compound  space group  theory  volume [Å3/atom]
Sc$_{3}$MgCu$_{4}$  R$\bar{3}$m  r2SCAN meta-GGA  16.5